Simulation summary

RPBE on rescaled PBEsol geometries predicts that a kink on the close-packed B-type step (triangular microfacet) on the (111) surface of Rh [Fm-3m] (non-reconstructed (17 19 9) vicinal model, 12.0 Å between kinks, 7.7 Å terraces) (remark: the same calculation in r2SCAN+rVV10 missed its lab check) has a kink formation energy of 234 meV, a mean distance between thermal kinks (estimated at 25 °C for independent kinks) of 1200 nm, a mean distance between thermal kinks (estimated at 200 °C for independent kinks) of 42 nm and a mean distance between thermal kinks (estimated at 400 °C for independent kinks) of 7.9 nm.